Simulation summary

| crystal | case | functional | remark | result |
|---|---|---|---|---|
| β-Si3N4 | B–C defect pair (BSi–CN), charge -1, spin 1/2, on the N site with 3 Si at a mean 1.73 Å, about Cs symmetry | DD-PBE0 on HSE06 geometries | - | N↑ − N↓ summed over all B atoms 0.00 electrons; N↑ − N↓ summed over all C atoms 0.74 electrons; N↑ − N↓ summed over all N atoms 0.20 electrons; N↑ − N↓ summed over all Si atoms 0.06 electrons |
| Rb dissolved interstitially in low-k organosilicate glass (SiCOH) with two CH3 groups for every three Si | Fermi level at mid-gap | DD-PBE0 on r2SCAN geometries | not checked against measurements; the glass is a bond-switching model | most stable charge state 1 e |
| OH-terminated amorphous HfO2 (6.7 OH nm⁻²) | reaction [C5H9O2]* + HfCp(NMe2)3 → NMe2* + [C5H9O2]Hf(C5H5)(NMe2)2* (HfCp(NMe2)3 = (cyclopentadienyl)tris(dimethylamido)hafnium) at a full inhibitor layer of pivalic acid (bound by tBuCOOH + OH* → C5H9O2* + H2O; 3.3 per nm²), less one molecule per cell,, 1.19 nm² cell, gas at 10 Pa | transition-state theory on HSE06-D3(BJ)//r2SCAN+rVV10 | not checked against measurements; a product has no bond to the surface, and might desorb; an unconfirmed saddle; one patch of a glass that a learned potential made; with estimated vibrations | log10 of net reaction events per site per second at 150 °C, disregarding competing reactions -17.5; log10 of net reaction events per site per second at 250 °C, disregarding competing reactions -15.3; log10 of net reaction events per site per second at 350 °C, disregarding competing reactions -13.7 |
| alpha-quartz SiO2 | B–P defect pair (BSi–PSi), charge 0, atom: B with 3 O at 1.37 to 1.38 Å, part of the defect | r2SCAN ΔSCF | such values missed their lab check, which had only other elements | B 1s core-level shift with respect to B_Si in the -1 charge state 1.39 eV; initial-state term of ΔE_B(B 1s) (reference: B on the Si site, defect charge -1) 1.36 eV; final-state relaxation contribution to the B 1s BE shift (reference: B on the Si sublattice at charge -1) 0.03 eV |